Simulation summary

We ran r2SCAN+rVV10 on ClF3 adsorbed on bare Al(111) (coverage 0.91 per nm², reacted: split into Cl (on Al) and 3 × F (on Al), 3 Cl-F bonds opened) and found that its shortest bond from adsorbate Cl to surface Al is 2.34 Å and its shortest bond from adsorbate F to surface Al is 1.65 Å.